clean iridium (111) surface, (dimethylamino)trimethylsilane adsorbed, 1.02 nm² cell by r²SCAN+rVV10 → shift in the slab cell's dipole moment caused by adsorption (positive end towards vacuum counted as positive) 0.91 e Å, adsorption-induced change in work function, ΔW -1.63 eV, ΔZPE for adsorption 0.01 eV, harmonic adsorption entropy at 250 °C and 1 bar -205 J/(mol K)
bare W(110), bis(acetylacetonato)dicarbonylruthenium adsorbed, 1.48 nm² cell by r²SCAN+rVV10 (remark: crowded by its periodic images; the adsorbed molecule has a nearly broken bond) → shift in the slab cell's dipole moment caused by adsorption (positive end towards vacuum counted as positive) 1.06 e Å, adsorption-induced change in work function, ΔW -1.29 eV, ΔZPE for adsorption -0.24 eV, harmonic adsorption entropy at 250 °C and 1 bar -284 J/(mol K)
TiN(111), with a full layer of O in the places of the next N, and H on one O in three, dicarbonyl(methylcyclopentadienyl)(nitrosyl)molybdenum adsorbed, 0.93 nm² cell by r²SCAN+rVV10 → shift in the slab cell's dipole moment caused by adsorption (positive end towards vacuum counted as positive) 0.06 e Å, adsorption-induced change in work function, ΔW -0.12 eV, ΔZPE for adsorption 0.03 eV, harmonic adsorption entropy at 250 °C and 1 bar -195 J/(mol K)
bare Pt(111), ethanol adsorbed, 1.07 nm² cell by r²SCAN+rVV10 (remark: its electronic state is in doubt) → shift in the slab cell's dipole moment caused by adsorption (positive end towards vacuum counted as positive) 0.53 e Å, adsorption-induced change in work function, ΔW -0.91 eV, ΔZPE for adsorption 0.02 eV, harmonic adsorption entropy at 250 °C and 1 bar -155 J/(mol K)
amorphous Si<sub>3</sub>N<sub>4</sub> film surface with NH<sub>2</sub> and NH site densities of 4.3 and 4.3 nm⁻², respectively, trimethylamine adsorbed, 1.16 nm² cell by r²SCAN+rVV10 (remark: one patch of a glass that a learned potential made; the slab has a lower form) → shift in the slab cell's dipole moment caused by adsorption (positive end towards vacuum counted as positive) 0.03 e Å, ΔZPE for adsorption 0.04 eV, harmonic adsorption entropy at 250 °C and 1 bar -144 J/(mol K)
(0001)-oriented Ru with a (2×2) superstructure of hcp-bound O (one O per four surface Ru atoms), tetrakis(dimethylamido)hafnium adsorbed, 1.01 nm² cell by r²SCAN+rVV10 (remark: crowded by its periodic images) → shift in the slab cell's dipole moment caused by adsorption (positive end towards vacuum counted as positive) 0.76 e Å, adsorption-induced change in work function, ΔW -1.36 eV, ΔZPE for adsorption 0.16 eV, harmonic adsorption entropy at 250 °C and 1 bar -305 J/(mol K)
amorphous SiO2 with 4.1 OH per nm², H2O adsorbed on a full inhibitor layer of benzotriazole (bound by benzotriazole + OH* → C6H4N3* + H2O; 2.1 per nm²), 1.45 nm² cell by r²SCAN+rVV10 (remark: one patch of a glass that a learned potential made; the slab has a lower form) → shift in the slab cell's dipole moment caused by adsorption (positive end towards vacuum counted as positive) 0.03 e Å, ΔZPE for adsorption 0.12 eV, harmonic adsorption entropy at 250 °C and 1 bar -156 J/(mol K)
clean molybdenum (110) surface, 1-hexene adsorbed, 1.12 nm² cell by r²SCAN+rVV10 → shift in the slab cell's dipole moment caused by adsorption (positive end towards vacuum counted as positive) 0.45 e Å, adsorption-induced change in work function, ΔW -0.75 eV, ΔZPE for adsorption -0.10 eV, harmonic adsorption entropy at 250 °C and 1 bar -208 J/(mol K)
a-Al<sub>2</sub>O<sub>3</sub> with an OH site density of 7.2 sites/nm², (diethylamino)trimethylsilane adsorbed, 1.11 nm² cell by r²SCAN+rVV10 (remark: one patch of a glass that a learned potential made; the slab has a lower form) → shift in the slab cell's dipole moment caused by adsorption (positive end towards vacuum counted as positive) 0.27 e Å, ΔZPE for adsorption 0.05 eV, harmonic adsorption entropy at 250 °C and 1 bar -208 J/(mol K)
amorphous WO3 with 4.1 OH per nm² (a model of tungsten's native oxide), butanethiol adsorbed, 1.46 nm² cell by r²SCAN+rVV10 (remark: one patch of a glass that a learned potential made) → shift in the slab cell's dipole moment caused by adsorption (positive end towards vacuum counted as positive) 0.29 e Å, ΔZPE for adsorption 0.04 eV, harmonic adsorption entropy at 250 °C and 1 bar -173 J/(mol K)
a-HfO<sub>2</sub> with an OH site density of 6.7 sites/nm², trimethylaluminium adsorbed, 1.19 nm² cell by r²SCAN+rVV10 (remark: one patch of a glass that a learned potential made) → shift in the slab cell's dipole moment caused by adsorption (positive end towards vacuum counted as positive) -0.27 e Å, ΔZPE for adsorption 0.09 eV, harmonic adsorption entropy at 250 °C and 1 bar -210 J/(mol K)
Si(100)-(2×1), with one H on each dimer atom, dichlorobis(cyclopentadienyl)hafnium adsorbed, 1.18 nm² cell by r²SCAN+rVV10 → shift in the slab cell's dipole moment caused by adsorption (positive end towards vacuum counted as positive) 0.22 e Å, ΔZPE for adsorption 0.01 eV, harmonic adsorption entropy at 250 °C and 1 bar -185 J/(mol K)
amorphous Ta2O5 with 4.7 OH per nm², H2O adsorbed on a full inhibitor layer of (dimethylamino)trimethylsilane (bound by SiMe3(NMe2) + H* → SiC3H9* + C2H7N; 3.9 per nm²), 1.27 nm² cell by r²SCAN+rVV10 (remark: one patch of a glass that a learned potential made; the slab has a lower form) → shift in the slab cell's dipole moment caused by adsorption (positive end towards vacuum counted as positive) 0.07 e Å, ΔZPE for adsorption 0.11 eV, harmonic adsorption entropy at 250 °C and 1 bar -152 J/(mol K)
Cl-covered Si<sub>0.5</sub>Ge<sub>0.5</sub>(100)-(2×1) in which both atoms of every dimer carry one Cl each, B2H6 adsorbed, 1.22 nm² cell by r²SCAN+rVV10 (remark: one random arrangement of the alloy) → shift in the slab cell's dipole moment caused by adsorption (positive end towards vacuum counted as positive) 0.01 e Å, ΔZPE for adsorption 0.02 eV, harmonic adsorption entropy at 250 °C and 1 bar -108 J/(mol K)
hydroxylated m-ZrO<sub>2</sub>(-111) surface (4.5 bridging OH/nm²), H2O adsorbed on a full inhibitor layer of butylphosphonic acid (bound by BuPO3H2 + OH* → PC4H10O3* + H2O; 4.5 per nm²), 1.33 nm² cell by r²SCAN+rVV10 (remark: the reference surface relaxed to a lower form) → shift in the slab cell's dipole moment caused by adsorption (positive end towards vacuum counted as positive) -0.18 e Å, ΔZPE for adsorption 0.07 eV, harmonic adsorption entropy at 250 °C and 1 bar -122 J/(mol K)
clean TiSi<sub>2</sub>(001) with the C54 structure, bis(acetylacetonato)dioxomolybdenum adsorbed, 1.57 nm² cell by r²SCAN+rVV10 (remark: includes a rearrangement of the surface; the slab has a lower form) → shift in the slab cell's dipole moment caused by adsorption (positive end towards vacuum counted as positive) 0.28 e Å, adsorption-induced change in work function, ΔW -0.33 eV, ΔZPE for adsorption 0.00 eV, harmonic adsorption entropy at 250 °C and 1 bar -277 J/(mol K)
a-TiO<sub>2</sub> with an OH site density of 4.1 sites/nm², H2 adsorbed on a full inhibitor layer of butylphosphonic acid (bound by BuPO3H2 + OH* → PC4H10O3* + H2O; 3.4 per nm²), 1.46 nm² cell by r²SCAN+rVV10 (remark: one patch of a glass that a learned potential made) → shift in the slab cell's dipole moment caused by adsorption (positive end towards vacuum counted as positive) -0.02 e Å, ΔZPE for adsorption 0.04 eV, harmonic adsorption entropy at 250 °C and 1 bar -60 J/(mol K)
bare Cu(111), bis(cyclopentadienyl)dihydridomolybdenum adsorbed, 0.88 nm² cell by r²SCAN+rVV10 → shift in the slab cell's dipole moment caused by adsorption (positive end towards vacuum counted as positive) 1.06 e Å, adsorption-induced change in work function, ΔW -2.16 eV, ΔZPE for adsorption -0.05 eV, harmonic adsorption entropy at 250 °C and 1 bar -177 J/(mol K)
wurtzite CoO(0001) with 5.7 bridging OH per nm² (a model of native cobalt oxide), H2 adsorbed on a full inhibitor layer of acetic acid (bound by AcOH + OH* → C2H3O2* + H2O; 5.7 per nm²), 1.40 nm² cell by r²SCAN+rVV10 → shift in the slab cell's dipole moment caused by adsorption (positive end towards vacuum counted as positive) -0.02 e Å, ΔZPE for adsorption 0.07 eV, harmonic adsorption entropy at 250 °C and 1 bar -86 J/(mol K)